Simulation summary

Mn4FeGa (C2/m); DFT (r2SCAN); largest site-resolved magnetic moment: 3.43 μ_B; μ_0M: 0.00 T; magnitude of the spin polarization at the Fermi level: 0.00 %; min(E_non-FM) − E_FM: -170 meV per magnetic atom